{"formula": "CdHgS2", "sg": "P-4m2", "xc": "Stillinger-Weber (force field)", "average volume per atom [Å3/atom]": 25.0}
{"formula": "Al₃AsP₂", "sg": "P3m1, #156", "xc": "PET-OMat-S (machine-learned potential)", "lowest zone-centre optic mode frequency (negative when imaginary) [cm^-1]": 74.36}
{"formula": "CO₈Si₂Sn", "sg": "P3m1, #156", "case": "at 1.5 gigapascals", "xc": "DFT-PBEsol", "unit cell dimension a [angstrom]": 5.259, "lattice constant c [angstrom]": 8.663, "crystal density [g/cm3]": 2.520, "avg. NN distance rNN [angstrom]": 1.528, "distance from oxygen to the closest atom in its first coordination shell [angstrom]": 1.364, "longest O bond length in the first coordination shell [angstrom]": 1.609}
{"formula": "O₆SrZr₃", "sg": "R32, #155", "xc": "revPBE", "remark": "doubtful: it includes the strain energy of another functional's geometry", "E_f [eV atom⁻¹]": -2.94}